Calculated properties

hybrid DFT (HSE06) gives Mo on Si's site in 3C-SiC (F-43m) (3C polytype, charge 0, spin 1, about Td symmetry, nucleus: Mo with 4 C at 2.03 Å, part of the defect and with the most spin) (remark: transition-metal guests' couplings missed their lab check; the orbital term is left out, and may be large) an a<sub>iso</sub> for molybdenum-95 of 55.2 MHz and a molybdenum-95 axial hyperfine coupling b (A∥ = a + 2b) of 0.00 MHz.